DFT (PBEsol) gives the (100) surface of YTaO4 [P21] (5.1 Å film) a valence band maximum below the vacuum level of 6.77 eV.
DFT (PBE) gives a (0 1 0)-oriented surface of InGa2As3 [Imm2] (18.7 Å film) a valence band maximum below the vacuum level of 4.86 eV.